Q: What does DFT-PBEsol give for Ti₃Ag₃Au (space group Cmmm) (-2.4% biaxial strain in (010), no Poisson relaxation)?
A: The mean nearest-neighbour distance is 2.701 Å, the shortest Au–X distance (X in the first shell) is 2.688 Å and the longest center-to-vertex distance in the Au coordination polyhedron is 3.235 Å.

Task: estimate the DFT-PBEsol result for Re₃Ir (space group Pm3̄m) ((001) plane strained biaxially by +2%) (remark: doubtful).
Answer: energy difference ΔE with respect to the unstrained lattice 19.98 meV per atom

Task: estimate the rev-vdW-DF2 result for YCu₂As₂Te₂O₄ (space group I4/mmm).
Answer: volume 16.3 Å^3/atom

Q: What does DFT-HSE06 give for Li4Nb4SO7 (space group Cm) (+1.5% biaxial strain in the (001) plane)?
A: The computed smallest valence-to-conduction band gap at the same k-point is 2.201 eV.

Task: estimate the DFT-r2SCAN result for Cu2Sb-type MnAlGe (space group P4/nmm).
Answer: net magnetic moment μ 0.72 μ_B/atom
Experiment gives it a saturation moment per atom of 0.567 μB (Cu2Sb type).

Q: What does MACE-MPA-0 (machine-learned potential) give for Hf4InC2Bi (space group P-6m2)?
A: The single-crystal elastic constant C44 is 71.26 GPa, the ν_H is 0.272, the polycrystalline P-wave velocity is 4.381 km s⁻¹, the transverse elastic wave velocity in the polycrystal is 2.450 km s⁻¹ and the elastic-constant Debye temperature T_D is 309.5 K.

Task: estimate the DFT (LDA) result for CaCo2As2 (space group I4/mmm).
Answer: net magnetic moment μ 0.24 μ_B/atom

Q: What does PET-OMat-S (machine-learned potential) give for SnGe₁₂C₃ (space group Pm)?
A: The bulk modulus B_0 is 72 GPa.

Task: estimate the DFT-r2SCAN result for Ta₅Nb₃Mn₄In₄ (space group I4mm) (external pressure of 7.5 GPa).
Answer: density of states within about 0.4 eV of the Fermi energy 0.619 states/eV per atom

Task: estimate the DFT-r2SCAN result for FeCoSi (space group Pnma) (remark: doubtful).
Answer: volume 11.0 Å^3/atom

Q: What does DFT (LDA) give for Cr₄Cd₂CAs (space group P3̄m1) (remark: not the ground state; doubtful: it includes the strain energy of another functional's geometry)?
A: The formation enthalpy is 0.25 eV/atom.

Task: estimate the DFT-PBEsol result for Ru₂CoPt₄Cu (space group P4/mmm) (-1.5% biaxial strain in (001), no Poisson relaxation) (remark: doubtful).
Answer: magnetocrystalline anisotropy energy (positive for an easy axis) -0.159 meV per atom

Task: estimate the DFT-PBEsol result for zincblende MgSe ((001) plane strained biaxially by -1.5%).
Answer: volume 25.9 Å^3/atom

Q: What does DFT-HSE06 give for GaSnBi (space group I4mm)?
A: The computed E_g is 0.00 eV.

Task: estimate the DFT (LDA) result for Sr₂NiO₂Cl₂ (space group I4/mmm) (magnetic ordering: ferromagnetic).
Answer: net magnetic moment μ 0.09 μ_B/atom

Q: What does rev-vdW-DF2 give for C₂F₆Te (space group P2₁/m)?
A: The volume is 14.9 Å^3/atom.